{"compound": "MgAs4(100) on Ga2AsP(112) [zincblende (110)]", "method": "r2SCAN+rVV10 with HSE06 band edges", "valence band discontinuity ΔEv (positive if higher in MgAs4) [eV]": 0.33, "conduction band discontinuity ΔEc (positive if higher in MgAs4) [eV]": -0.02}
{"compound": "InP(100) on cubic CuI(100), coincidence cell 2", "method": "r2SCAN+rVV10 with dielectric-dependent hybrid r2SCAN band edges", "remark": "not checked against measurements", "valence band discontinuity ΔEv (positive if higher in InP) [eV]": -0.60, "conduction band discontinuity ΔEc (positive if higher in InP) [eV]": -2.00}
{"compound": "YFeO3(110) on TeO3(01-12)", "method": "r2SCAN+rVV10 with HSE06 band edges", "valence band discontinuity ΔEv (positive if higher in YFeO3) [eV]": 1.51, "conduction band discontinuity ΔEc (positive if higher in YFeO3) [eV]": 2.00}
{"compound": "P-3m1 Ag2BaS2(0001) on Fm-3m Rb2PtCl6(111)", "method": "r2SCAN+rVV10 with HSE06 band edges", "valence band discontinuity ΔEv (positive if higher in Ag2BaS2) [eV]": 2.18, "conduction band discontinuity ΔEc (positive if higher in Ag2BaS2) [eV]": 1.16}
{"compound": "CdZnTe2(100) [zincblende (110)] on HfGeO4(112)", "method": "r2SCAN+rVV10 with HSE06 band edges", "valence band discontinuity ΔEv (positive if higher in CdZnTe2) [eV]": 2.52, "conduction band discontinuity ΔEc (positive if higher in CdZnTe2) [eV]": -2.20}
{"compound": "AlInP2(112) [zincblende (110)] on AlInAs2(112) [zincblende (110)], coincidence cell 2", "method": "r2SCAN+rVV10", "remark": "not checked against measurements", "valence band discontinuity ΔEv (positive if higher in AlInP2) [eV]": -0.49, "conduction band discontinuity ΔEc (positive if higher in AlInP2) [eV]": 0.18}
{"compound": "P-3m1 CaMg2N2(0001) on P-4m2 InGaSb2(112) [zincblende (110)]", "method": "r2SCAN+rVV10 with HSE06 band edges", "valence band discontinuity ΔEv (positive if higher in CaMg2N2) [eV]": -0.47, "conduction band discontinuity ΔEc (positive if higher in CaMg2N2) [eV]": 2.73}
{"compound": "P2/c ScNbO4(110) on Pnma GdGaO3(100)", "method": "r2SCAN+rVV10 with HSE06 band edges", "remark": "4f levels left out", "valence band discontinuity ΔEv (positive if higher in ScNbO4) [eV]": 0.06, "conduction band discontinuity ΔEc (positive if higher in ScNbO4) [eV]": -0.63}
{"compound": "P63/mmc AgAlO2(10-10) on R-3m RbSmS2(10-14)", "method": "r2SCAN+rVV10 with HSE06 band edges", "remark": "4f levels left out", "valence band discontinuity ΔEv (positive if higher in AgAlO2) [eV]": -0.39, "conduction band discontinuity ΔEc (positive if higher in AgAlO2) [eV]": -0.60}
{"compound": "Zn2SnO4(010) [spinel (110)] on cubic CdS(110)", "method": "r2SCAN+rVV10 with HSE06 band edges", "valence band discontinuity ΔEv (positive if higher in Zn2SnO4) [eV]": -0.56, "conduction band discontinuity ΔEc (positive if higher in Zn2SnO4) [eV]": 0.15}
{"compound": "AlF3(0001) on rhombohedral MoS2(0001)", "method": "r2SCAN+rVV10 with HSE06 band edges", "valence band discontinuity ΔEv (positive if higher in AlF3) [eV]": -8.76, "conduction band discontinuity ΔEc (positive if higher in AlF3) [eV]": 0.58}
{"compound": "CuAlTe2(001) on PdSe2(001)", "method": "r2SCAN+rVV10 with HSE06 band edges", "valence band discontinuity ΔEv (positive if higher in CuAlTe2) [eV]": -0.76}